Formula; Symmetry; Case; Functional; Remark; Result
2H-MoSe2; -; O interstitial; r2SCAN+rVV10; "the spin is unsure; a lower state may be missing"; "N_unpaired (q = 0) 0.0; N_unpaired (q = -1) 1; on-site magnetic moment of O in the -1 charge state, integrated over the PAW sphere 0.00 μB"
alpha-OSn; -; Ru substitutional on Sn; r2SCAN+rVV10; the spin is unsure; "N_unpaired (q = 0) 2; on-site magnetic moment of Ru in the 0 charge state, integrated over the PAW sphere 1.62 μB"
HfO2; #29; Ar interstitial; r2SCAN; "the spin is unsure; a lower state may be missing; the guest may have taken a host atom's site"; "N_unpaired (q = +3) 1; N_unpaired (q = +2) 0.0; on-site magnetic moment of Ar in the +3 charge state, integrated over the PAW sphere 0.00 μB"
HfZrO4; P21; C on Hf's site, an ordered alloy; r2SCAN; -; "N_unpaired (q = +4) 0.0; N_unpaired (q = +3) 1; N_unpaired (q = +1) 1; N_unpaired (q = 0) 0.0; N_unpaired (q = -2) 0.0; N_unpaired (q = -3) 1"
sinoite (N2OSi2); -; vanadium substitutional on Si; r2SCAN; -; "N_unpaired (q = +1) 0.0; N_unpaired (q = 0) 1; N_unpaired (q = -1) 2; N_unpaired (q = -2) 3; on-site magnetic moment of V in the 0 charge state, integrated over the PAW sphere 0.96 μB; on-site magnetic moment of V in the -1 charge state, integrated over the PAW sphere 1.80 μB"
4H-CSi; -; Li substitutional on Si, 2a site, CN = 4 (C), d_avg = 1.88 Å; r2SCAN; the spin is unsure; "N_unpaired (q = 0) 3; N_unpaired (q = -1) 2; N_unpaired (q = -2) 1; N_unpaired (q = -3) 0.0; on-site magnetic moment of Li in the 0 charge state, integrated over the PAW sphere 0.11 μB; on-site magnetic moment of Li in the -1 charge state, integrated over the PAW sphere 0.06 μB"
zincblende CdS; #216; Na substitutional on Cd; r2SCAN; -; "N_unpaired (q = +1) 0.0; N_unpaired (q = 0) 1; N_unpaired (q = -1) 0.0"
zincblende AsGa; -; Ag substitutional on Ga; r2SCAN; the spin is unsure; "N_unpaired (q = -1) 1; N_unpaired (q = -2) 0.0; on-site magnetic moment of Ag in the -1 charge state, integrated over the PAW sphere 0.11 μB"
Al7BN8; #8; Zr substitutional on Al, ordered alloy, Wyckoff position 4b, coordinated by 4 N at an average distance of 1.90 Å; r2SCAN; the spin is unsure; "N_unpaired (q = +1) 0.0; N_unpaired (q = 0) 1; N_unpaired (q = -1) 0.0; on-site magnetic moment of Zr in the 0 charge state, integrated over the PAW sphere 0.27 μB"
ordered Sc0.125Al0.875N; #8; Sb substitutional on Al, chemically ordered alloy, 2a site, 4 N neighbors, mean bond length 1.91 Å; r2SCAN; -; "N_unpaired (q = +2) 0.0; N_unpaired (q = +1) 1; N_unpaired (q = 0) 0.0; N_unpaired (q = -1) 1; N_unpaired (q = -2) 0.0; on-site magnetic moment of Sb in the +1 charge state, integrated over the PAW sphere 0.15 μB"
ZrO2; Pca21; Mo on Zr's site; r2SCAN; the spin is unsure; "N_unpaired (q = +2) 0.0; N_unpaired (q = +1) 1; N_unpaired (q = 0) 2; N_unpaired (q = -1) 3; N_unpaired (q = -2) 2; N_unpaired (q = -3) 1"
diamond (C); -; substitutional Se; r2SCAN; -; "N_unpaired (q = +2) 0.0; N_unpaired (q = +1) 1; N_unpaired (q = 0) 0.0; N_unpaired (q = -1) 1; on-site magnetic moment of Se in the +1 charge state, integrated over the PAW sphere 0.20 μB; on-site magnetic moment of Se in the -1 charge state, integrated over the PAW sphere 0.20 μB"
bixbyite Dy2O3; -; C interstitial; r2SCAN; "the spin is unsure; a lower state may be missing"; "N_unpaired (q = +4) 0.0; N_unpaired (q = +3) 1; N_unpaired (q = +2) 0.0; N_unpaired (q = +1) 1; N_unpaired (q = 0) 2; N_unpaired (q = -1) 1"
YAG (Y3Al5O12); Ia-3d; interstitial B; r2SCAN; "the spin is unsure; a lower state may be missing"; "N_unpaired (q = +3) 0.0; N_unpaired (q = +1) 0.0; N_unpaired (q = 0) 1; on-site magnetic moment of B in the 0 charge state, integrated over the PAW sphere 0.25 μB"
2H-S2W; #194; As interstitial; r2SCAN+rVV10; "the spin is unsure; a lower state may be missing"; "N_unpaired (q = +2) 1; N_unpaired (q = -1) 0.0; on-site magnetic moment of As in the +2 charge state, integrated over the PAW sphere 0.29 μB"
rhombohedral AlF3; -; N substitutional on F; r2SCAN; the spin is unsure; "N_unpaired (q = +3) 1; N_unpaired (q = +2) 0.0; N_unpaired (q = +1) 3; N_unpaired (q = 0) 2; N_unpaired (q = -1) 1; N_unpaired (q = -2) 0.0"
anatase (O2Ti); -; Na substitutional on Ti; r2SCAN; the spin is unsure; "N_unpaired (q = +3) 2; N_unpaired (q = +2) 1; N_unpaired (q = +1) 0.0; N_unpaired (q = 0) 1; N_unpaired (q = -1) 0.0; N_unpaired (q = -3) 0.0"
zincblende Ge0.5Si0.5; -; Cd substitutional on Si; r2SCAN; -; "N_unpaired (q = 0) 0.0; N_unpaired (q = -1) 1; N_unpaired (q = -2) 0.0; on-site magnetic moment of Cd in the -1 charge state, integrated over the PAW sphere 0.06 μB"
tetragonal O3PbTi; #99; W interstitial; r2SCAN; "the spin is unsure; a lower state may be missing"; "N_unpaired (q = +2) 0.0; N_unpaired (q = 0) 2"
rutile GeO2; #136; Ga substitutional on Ge; r2SCAN; -; "N_unpaired (q = 0) 1; N_unpaired (q = -1) 0.0"
alpha-N4Si3; -; Mg substitutional on Si, substitutional on Wyckoff letter c (multiplicity 6), nitrogen coordination number 4, mean neighbour distance 1.73 Å; r2SCAN; -; "N_unpaired (q = -1) 1; N_unpaired (q = -2) 0.0"
rhombohedral YOF; R-3m; N on F's site; r2SCAN; the spin is unsure; "N_unpaired (q = +4) 0.0; N_unpaired (q = +3) 1; N_unpaired (q = +2) 2; N_unpaired (q = +1) 1; N_unpaired (q = -1) 1; N_unpaired (q = -2) 0.0"
2H-Se2W; #194; H substitutional on Se; r2SCAN+rVV10; the spin is unsure; "N_unpaired (q = +1) 0.0; N_unpaired (q = 0) 1; on-site magnetic moment of H in the 0 charge state, integrated over the PAW sphere -0.01 μB"
wurtzite CdSe; #186; Ru interstitial; r2SCAN+rVV10; "the spin is unsure; a lower state may be missing"; "N_unpaired (q = +2) 0.0; N_unpaired (q = +1) 3; N_unpaired (q = 0) 2; on-site magnetic moment of Ru in the +1 charge state, integrated over the PAW sphere 2.52 μB; on-site magnetic moment of Ru in the 0 charge state, integrated over the PAW sphere 1.76 μB"
h-BN; #194; Ag substitutional on B; r2SCAN+rVV10; the spin is unsure; "N_unpaired (q = 0) 2; N_unpaired (q = -1) 1; N_unpaired (q = -2) 0.0"
B-Nb2O5; -; Mo substitutional on Nb; r2SCAN; the spin is unsure; "N_unpaired (q = +1) 0.0; N_unpaired (q = 0) 1; N_unpaired (q = -1) 2; N_unpaired (q = -2) 3; on-site magnetic moment of Mo in the 0 charge state, integrated over the PAW sphere 0.71 μB; on-site magnetic moment of Mo in the -1 charge state, integrated over the PAW sphere 1.22 μB"
zinc-blende AlAs; F-43m; Fe on Al's site; r2SCAN; -; "N_unpaired (q = 0) 5; N_unpaired (q = -1) 4; on-site magnetic moment of Fe in the 0 charge state, integrated over the PAW sphere 3.63 μB; on-site magnetic moment of Fe in the -1 charge state, integrated over the PAW sphere 3.31 μB"
rutile SnO2; P42/mnm; interstitial Mn; r2SCAN; a lower state may be missing; "N_unpaired (q = +4) 3; N_unpaired (q = +3) 4; N_unpaired (q = +2) 5; on-site magnetic moment of Mn in the +4 charge state, integrated over the PAW sphere 2.83 μB; on-site magnetic moment of Mn in the +3 charge state, integrated over the PAW sphere 3.65 μB; on-site magnetic moment of Mn in the +2 charge state, integrated over the PAW sphere 4.33 μB"
As2Se3; #12; Ge substitutional on As, 4i Wyckoff site, 6 Se neighbours, mean distance 2.68 Å; r2SCAN+rVV10; -; "N_unpaired (q = +1) 0.0; N_unpaired (q = 0) 1; N_unpaired (q = -1) 0.0; on-site magnetic moment of Ge in the 0 charge state, integrated over the PAW sphere 0.16 μB"
rocksalt MgO; -; Pt substitutional on Mg; r2SCAN; the spin is unsure; "N_unpaired (q = +2) 0.0; N_unpaired (q = +1) 1; N_unpaired (q = 0) 2; N_unpaired (q = -1) 1; N_unpaired (q = -2) 0.0; on-site magnetic moment of Pt in the +1 charge state, integrated over the PAW sphere 0.60 μB"
hexagonal La2O3; P-3m1; Ru on La's site; r2SCAN; the spin is unsure; "N_unpaired (q = +5) 2; N_unpaired (q = +3) 2; N_unpaired (q = +2) 3; N_unpaired (q = 0) 3; N_unpaired (q = -1) 2; N_unpaired (q = -2) 1"
cubic AsB; #216; Sn substitutional on As; r2SCAN; -; "N_unpaired (q = 0) 1; N_unpaired (q = -1) 0.0; on-site magnetic moment of Sn in the 0 charge state, integrated over the PAW sphere 0.09 μB"